At the DFT-PBE level, a (100)-oriented surface of CdZn$_{4}$Se$_{5}$ [I-4m2] (8.2 Å film) shows an average distance from each atom to its closest neighbor of 2.457 Å, a separation of the film's two opposite outermost atomic planes of 6.737 Å and a shortest interatomic distance of 2.427 Å. According to DFT-PBE, the (001) surface of hafnium niobium oxide (HfNbO4) [P2_1/c] (10.6 Å film) has an average distance from each atom to its closest neighbor of 1.969 Å, a separation of the film's two opposite outermost atomic planes of 9.435 Å and a shortest interatomic distance of 1.872 Å. According to DFT-PBEsol, the (001) surface of KAgSiO3 [C2/c] (5.0 Å film) has an average distance from each atom to its closest neighbor of 1.852 Å, a separation of the film's two opposite outermost atomic planes of 3.659 Å and a shortest interatomic distance of 1.597 Å. According to DFT-PBE, a (010)-oriented surface of CsRbAu$_{2}$Se$_{2}$ [Amm2] (7.2 Å film) has an average distance from each atom to its closest neighbor of 2.807 Å, a separation of the film's two opposite outermost atomic planes of 4.225 Å and a shortest interatomic distance of 2.458 Å. According to DFT-PBEsol, a (110)-oriented surface of MnZn [Pm-3m] (4.2 Å film) has an average distance from each atom to its closest neighbor of 2.597 Å, a separation of the film's two opposite outermost atomic planes of 2.674 Å and a shortest interatomic distance of 2.597 Å. According to DFT-PBEsol, a (11-20)-oriented surface of 2H-GaSb (8.6 Å film) has an average distance from each atom to its closest neighbor of 2.623 Å, a separation of the film's two opposite outermost atomic planes of 6.947 Å and a shortest interatomic distance of 2.606 Å. At the PBE+D3(BJ) level, a nanosheet of In$_{3}$Ga$_{5}$Se$_{8}$ [Cm] (2 layers) shows an average distance from each atom to its closest neighbor of 2.514 Å, a thickness between the outermost atoms of 13.46 Å and an avg. interlayer spacing of 8.117 Å. According to DFT-r2SCAN, a (010)-oriented surface of AlGa$_{2}$B$_{3}$N$_{6}$ [Cm] (4.3 Å film) has an average distance from each atom to its closest neighbor of 1.579 Å, a separation of the film's two opposite outermost atomic planes of 3.061 Å and a shortest interatomic distance of 1.441 Å. According to rev-vdW-DF2, a nanosheet of Ge$_{2}$SSe [P2$_{1}$/m] (4 layers) has an average distance from each atom to its closest neighbor of 2.487 Å, a thickness between the outermost atoms of 18.93 Å and an avg. interlayer spacing of 5.411 Å. According to DFT-PBEsol, a (10-10)-oriented surface of 1T-NiTe$_{2}$ (13.3 Å film) has an average distance from each atom to its closest neighbor of 2.510 Å, a separation of the film's two opposite outermost atomic planes of 11.84 Å and a shortest interatomic distance of 2.487 Å. At the DFT-PBEsol level, a (100)-oriented surface of Ba$_{2}$CaB$_{2}$O$_{6}$ [C2/m] (12.6 Å film) shows an average distance from each atom to its closest neighbor of 1.719 Å, a separation of the film's two opposite outermost atomic planes of 12.22 Å and a shortest interatomic distance of 1.355 Å. According to DFT-r2SCAN, a (010)-oriented surface of GeSi$_{2}$C$_{2}$Sn [Cm] (5.1 Å film) has an average distance from each atom to its closest neighbor of 1.977 Å, a separation of the film's two opposite outermost atomic planes of 4.562 Å and a shortest interatomic distance of 1.771 Å. According to DFT-PBEsol, a film, in (101) orientation, of GeO$_{2}$ (about 7 Å thick, with Se for the outermost O) has an average distance from each atom to its closest neighbor of 1.976 Å, a thickness between the outermost atoms of 7.866 Å and a nearest-neighbor distance between a substituted site and the rest of the film of 2.349 Å. At the DFT-PBEsol level, the (110) surface of LiZn [Pm-3m] (10.7 Å film) shows an average distance from each atom to its closest neighbor of 2.613 Å, a separation of the film's two opposite outermost atomic planes of 9.580 Å and a shortest interatomic distance of 2.525 Å. At the DFT-PBEsol level, a (100)-oriented surface of D022 NbGa$_{3}$ (9.4 Å film) shows an average distance from each atom to its closest neighbor of 2.668 Å, a separation of the film's two opposite outermost atomic planes of 7.739 Å and a shortest interatomic distance of 2.593 Å. According to DFT-PBEsol, a (11-20)-oriented surface of Ga$_{2}$NAs [P3m1] (3.6 Å film) has an average distance from each atom to its closest neighbor of 2.040 Å, a separation of the film's two opposite outermost atomic planes of 2.917 Å and a shortest interatomic distance of 1.829 Å. At the DFT-PBEsol level, the (110) surface of W3Mo2 [C2/m] (8.4 Å film) shows an average distance from each atom to its closest neighbor of 2.588 Å, a separation of the film's two opposite outermost atomic planes of 7.215 Å and a shortest interatomic distance of 2.515 Å. At the DFT-PBEsol level, a (001)-oriented surface of ZrNbP [Pnma] (16.5 Å film) shows an average distance from each atom to its closest neighbor of 2.572 Å, a separation of the film's two opposite outermost atomic planes of 14.74 Å and a shortest interatomic distance of 2.504 Å. At the DFT-PBEsol level, a (11-20)-oriented surface of IrPd [R-3m] (8.2 Å film) shows an average distance from each atom to its closest neighbor of 2.613 Å, a separation of the film's two opposite outermost atomic planes of 6.866 Å and a shortest interatomic distance of 2.530 Å. According to DFT-PBE, a (100)-oriented surface of WTiO$_{4}$ [I-4m2] (7.9 Å film) has an average distance from each atom to its closest neighbor of 1.898 Å, a separation of the film's two opposite outermost atomic planes of 6.875 Å and a shortest interatomic distance of 1.780 Å. At the DFT-PBEsol level, a (100)-oriented surface of WMoIn$_{2}$As$_{2}$ [C2/m] (14.0 Å film) shows an average distance from each atom to its closest neighbor of 2.664 Å, a separation of the film's two opposite outermost atomic planes of 15.12 Å and a shortest interatomic distance of 2.548 Å. According to DFT-PBE, a (10-10)-oriented surface of MgZnO$_{2}$ [R-3m] (5.3 Å film) has an average distance from each atom to its closest neighbor of 1.924 Å, a separation of the film's two opposite outermost atomic planes of 5.773 Å and a shortest interatomic distance of 1.868 Å. At the DFT-PBEsol level, a (010)-oriented surface of TiGeSi [Fdd2] (10.8 Å film) shows an average distance from each atom to its closest neighbor of 2.575 Å, a separation of the film's two opposite outermost atomic planes of 8.879 Å and a shortest interatomic distance of 2.542 Å. According to DFT-PBE, a (10-11)-oriented surface of hexagonal GeSb$_{2}$Te$_{4}$ [R-3m] (3.7 Å film) has an average distance from each atom to its closest neighbor of 2.918 Å, a separation of the film's two opposite outermost atomic planes of 3.935 Å and a shortest interatomic distance of 2.877 Å.